Simulation summary

According to r²SCAN on HSE06 geometries, Fe on Al's site in alpha-Al2O3 (R-3c) (charge +2, spin 3/2, about C3 symmetry, nucleus: Al with 6 O at 1.82 to 2.03 Å, 2.84 Å from the atom with the most spin, mean of 3 alike) (remark: the isotropic part lacks core polarization) has an isotropic ²⁷Al hyperfine coupling a of 2.91 MHz and an axial ²⁷Al hyperfine coupling b (A∥ = a + 2b) of 1.06 MHz. At the PBEsol on HSE06 geometries level, the As_N defect in wurtzite aluminium nitride (charge +3, spin 1/2, about C1 symmetry, nucleus: Al with 4 N at 1.86 to 1.91 Å, 4.96 Å from the atom with the most spin) (remark: the isotropic part lacks core polarization) shows an isotropic ²⁷Al hyperfine coupling a of 8.86 MHz and an axial ²⁷Al hyperfine coupling b (A∥ = a + 2b) of 2.16 MHz.